With r2SCAN + spin-orbit coupling, we obtain for tetragonal NbBe₁₂ in I4/mmm (r2SCAN-relaxed structure) a vF (Fermi-surface average) of 7.20 ×10⁵ m/s.
With optB88-vdW//r2SCAN+rVV10, we obtain for the reaction MoO2Cl2 → MoO2Cl* + Cl* at a full inhibitor layer of aniline (bound by aniline → C6H6N* + ½ H2; 4.5 per nm²), less one molecule per cell, on bare TiN(100) surface (cell footprint 1.78 nm²) (remark: not checked against measurements) an apparent activation energy relative to the separated reactants of -3.03 eV, a barrier height measured from the adsorbed state of 0.69 eV, a ΔETS = ETS(with inhibitor) − ETS(without inhibitor), best site on each surface of 0.45 eV and a ΔEr for forming the adsorbed products from the non-interacting reactants of -3.03 eV.
With PBEsol ΔSCF on r2SCAN geometries, we obtain for the boron–hydrogen complex (B_Si–Hᵢ) in alpha-quartz SiO₂ in P3₂21 (charge 0, atom: O with 1 H at 0.97 Å and 1 Si at 1.63 Å, 1.0 Å from the defect) (remark: such values missed their lab check) an EB(O 1s) − EB(O 1s, perfect crystal) of 0.23 eV.
With r2SCAN molecular dynamics, we obtain for one impact of a neutral 5 eV Ar atom on graphite(0001) (incident at 45° from the normal, on a line that passes 1.90 Å from C at the top and 0.92 Å from C at the top, slab at 0 K, depths below the host's highest atom, negative above it) (remark: the total energy wasn't well conserved; one trajectory, not a mean) a slab KE at t = 1.3 fs of 0.00 eV, a slab KE at t = 15.6 fs of 0.01 eV, a slab KE at t = 28.6 fs of 0.06 eV, a slab KE at t = 44.2 fs of 0.42 eV, a slab KE at t = 46.8 fs of 0.53 eV and a slab KE at t = 62.4 fs of 0.95 eV.